PET-OMat-S (machine-learned potential) predicts that MnFe4Al3 (space group P4/mmm) (-2% uniaxial strain along [001]) has a strain energy of 2.368 meV per atom and a σ (uniaxial, tension positive) of -3.231 GPa. rigid-ion Morse (force field) gives orthorhombic Ba3ZrTi2O9 (space group Amm2) ((001)-plane biaxial strain: +1%) a strain energy of 2.812 meV per atom and a mean biaxial stress (tension positive) of 3.308 GPa. MACE-MPA-0 (machine-learned potential) predicts that orthorhombic Ga4SnSb2Te (space group Fmm2) ((001)-plane biaxial strain: +1.6%) has a strain energy of 2.508 meV per atom and a mean biaxial stress (tension positive) of 0.820 GPa. PBEsol gives cubic HfFe4Zr (space group F-43m) (-2% uniaxial strain parallel to [001]) a strain energy of 2.651 meV per atom and a σ (uniaxial, tension positive) of -2.948 GPa.